Calculated properties

| Compound | Space group | Case | Theory | Remark | Result |
|---|---|---|---|---|---|
| one Cs atom on free-standing monolayer 1H-MoS2 with a 21.8° tilt boundary of pentagons and heptagons, with S-S bonds | - | - | RPBE on r²SCAN+rVV10 geometries | the same calculation in r2SCAN+rVV10 missed its lab check | E_b at the lowest-energy site, relative to the free atom (positive = bound) 2.49 eV; saddle-point energy for permeation relative to the free atom 7.77 eV; energy relative to an adatom on the pristine sheet at its deepest site -1.11 eV; energy relative to an adatom on the pristine sheet at the transition state for passing through 9.15 eV |
| β-Ga2O3 | C2/m | Li on Ga's site next to S on O's site, charge +1, spin 1/2, on the Ga site with 4 O at a mean 1.84 Å and the O site with 3 Ga at a mean 1.91 Å, about C1 symmetry, nucleus: Ga with 5 O at 1.93 to 2.07 Å and 1 S at 2.38 Å, 2.38 Å from the atom with the most spin | r²SCAN on HSE06 geometries | this charge is never the stable one; the isotropic part lacks core polarization; in a test radical the isotropic part was over 25% off the all-electron value | A_iso(⁶⁹Ga) -65.5 MHz; dipolar hyperfine coupling T(⁶⁹Ga) (A∥ = A_iso + 2T) -1.71 MHz |
| ferroelectric orthorhombic hafnium(IV) oxide | - | scandium atom occupying a hafnium lattice site (Sc_Hf), M_tot = 1 μ_B at q = 0, M_tot = 0 μ_B at q = -1 | HISS | the same atoms are lower as another defect; such barriers missed their lab check, and real ones can be far lower | classical activation energy for hole capture at charge -1, from the CC diagram 0.00 eV; Marcus-theory energy barrier to hole capture, initial charge -1 0.00 eV |
| product complex of the gas-phase ligand exchange Ir(Me-amd)(CO)2 + Al(CH3)3 → Ir(CH3)(CO)2 + Al(Me-amd)(CH3)2 | - | singlet; Me-amd: N,N'-dimethylacetamidinate | r²SCAN-D4//ωB97X-D3(BJ) | not checked against measurements | ΔH_298 with respect to the isolated reactants -175.4 kJ mol⁻¹ |
| amorphous Ga-Zn mixed oxide with a molar Ga-to-Zn ratio of 5:1 | - | Ga atom (with a share of the trapped electrons; neighbours O at 1.86 and 1.98 Å; H at 1.63 Å; nearest metal Ga at 2.56 Å; 1.62 Å from the defect) at an O vacancy with one H 2.9 Å away (charge -1; as H on metal; the missing O was bonded to 3 Ga; the metals nearest to the vacant site are Ga at 1.5 Å, Ga at 1.6 Å, Ga at 2.1 Å, Ga at 3.1 Å and Ga at 3.5 Å) | LAK ΔSCF on r²SCAN geometries | not checked against measurements; a learned potential made the glass; metals trap two of the electrons; without the cell's charged background, about 0.2 eV higher per unit of positive charge | Ga 2p BE shift vs. mean Ga BE of the defect-free film -0.62 eV |
| wurtzite gallium mononitride | P63mc | germanium–manganese complex (Ge_Ga–Mn_Ga), M_tot = 4 μ_B at q = +1, M_tot = 5 μ_B at q = 0 | HSE06 hybrid DFT | - | mass-weighted displacement ΔQ between charge states +1 and 0 1.31 amu^½ Å; largest atom displacement on changing charge state, +1/0 0.16 Å |
| the aqueous cleavage of the Si-O bond of Si(OH)3-OH by F⁻ | - | 4 further explicit waters, etchant at 1 mol/L, associative path | ωB97M-V/SMD//B3LYP-D4 | this method missed its lab check | ΔG of the reactant complex vs. separated reactants (25 °C) 5.6 kJ mol⁻¹; free energy of the Si–F bond-forming transition state TS1 relative to the isolated reactants at 25 °C 31.9 kJ mol⁻¹; ΔG_IM relative to the sum of the isolated reactants (adduct intermediate, T = 25 °C) 22.6 kJ mol⁻¹; ΔG(separated reactants → TS2) for Si–O bond cleavage with transfer of hydrogen at 25 °C 70.9 kJ mol⁻¹; ΔG of the product complex vs. separated reactants (25 °C) 23.0 kJ mol⁻¹ |
| Al(N(CH3)2)2I* → Al(N(CH3)2)2* + I* step on Al-terminated ZrAl3(110) in the D0₂₃ (tI16) structure | - | - | rev-vdW-DF2 | this method puts whole depositions too far uphill | energy change of the surface reaction, each species adsorbed on its own -0.08 eV |